Simulation summary

a learned potential, on a structure that the potential relaxed and DFT didn't run on Pt4NiH5 (space group I-4) finished: volume of the MLFF-optimized structure without DFT optimization = 8.88 A^3/atom, energy of formation ΔEf from a machine-learned interatomic potential at the geometry optimized with that potential rather than DFT = 0.146 eV per atom, machine-learned force field energy above the hull of competing phases (MLFF-optimised geometry, not optimised by DFT) = 190 meV atom⁻¹